{"formula": "ordered ZnSe0.25S0.5Te0.25", "sg": "Cm", "case": "under uniaxial strain of +2.4% in the [100] direction", "xc": "r²SCAN", "remark": "without LO-TO splitting", "ω_max(Γ) [1/cm]": 290}